Q: What does GGA-PBEsol give for Al1 Mo1 Sb1 in I4mm?
A: The density of states within about 0.4 eV of the Fermi level is 0.175 states/eV per atom.

Task: estimate the r²SCAN result for Hf1 Pt1 Rh2 in P4/mmm.
Answer: density 15.72 g/cm³, mean distance to the nearest neighbour 2.777 Å, lattice constant a 3.968 Å, lattice constant c 3.886 Å and mean distance from the Pt site to its 12 nearest neighbours 2.787 Å

Task: estimate the GGA-PBEsol result for calcium zirconium trioxide in R-3c (remark: without LO-TO splitting).
Answer: highest zone-center phonon 782 cm-1

Q: What does rVV10 give for HfVSe3Te in P3m1 (on the lattice of HfSnSe3Te)?
A: The magnetic moment is 0.19 μB/atom.

Task: estimate the LDA result for As1 La2 Se1 in P4/mmm.
Answer: density of states within about 0.2 eV of the Fermi level 0.339 states/eV per atom, mean Fermi velocity 7.574 10⁵ m/s, shear modulus (Hill average) 45.34 GPa, Young's modulus (Hill average) 114.7 GPa, elastic constant C11 137.1 GPa and elastic constant C12 83.47 GPa

Q: What does HSE give for Y6C3Se2S in C2/m (at 3 GPa)?
A: The calculated smallest direct gap is 0.727 eV.

Q: What does PET-OMat-S (machine-learned potential) give for molybdenum diboride in P6₃/mmc?
A: The lowest optical phonon at the zone centre (negative if imaginary) is 116.8 cm⁻¹.

Q: What does r²SCAN give for Al2 Hf1 Zn1 in Cmmm?
A: The volume is 16.3 Å³/atom.